Computed values

[r²SCAN] the Al adatom on Al/Ru-terminated Os2Al3-type Ru2Al3(112), ideal cut, lowest-energy termination (remark: this method missed its lab check on pure metals' adatoms; a lower path may exist; uses lower magnetic states in which it wasn't relaxed; this ideal face wouldn't be stable in equilibrium): migration energy E_m for motion across [1̄10] = 1.71 eV